Calculated properties

Co2ZrSi2 in I4/mmm, (100) surface, 9.3 Å film
functional: rev-vdW-DF2
remark: doubtful: it includes the strain energy of another functional's geometry
surface energy γ: 2.87 J/m2

GeSiO4 in P-421m, (100) surface, 4.4 Å film
functional: PBE
surface energy γ: 0.23 J/m2

(11-20)-oriented Ga2NP surface in R3m, d_slab = 5.3 Å
functional: PBE+D4
remark: doubtful: it includes the strain energy of another functional's geometry
surface energy γ: 1.03 J/m2

(100)-oriented GaAl4As5 surface in I-4, d_slab = 18.0 Å
functional: PBEsol
surface energy γ: 1.28 J/m2

(111)-oriented VPt3 surface in Pm-3m, d_slab = 8.9 Å
functional: CHGNet 0.3.0 (machine-learned potential)
surface energy γ: 0.85 J/m2

(11-20)-oriented MgZnO2 surface in R3m, d_slab = 8.1 Å
functional: r²SCAN
surface energy γ: 1.33 J/m2

(110)-oriented TiNbRu2 surface in P4/mmm, d_slab = 4.4 Å
functional: PBEsol
remark: doubtful: it includes the strain energy of another functional's geometry
surface energy γ: 2.55 J/m2

(110)-oriented Fe2Co2PtNi surface in P4/mmm, d_slab = 4.1 Å
functional: PBEsol
remark: doubtful: it includes the strain energy of another functional's geometry
surface energy γ: 2.49 J/m2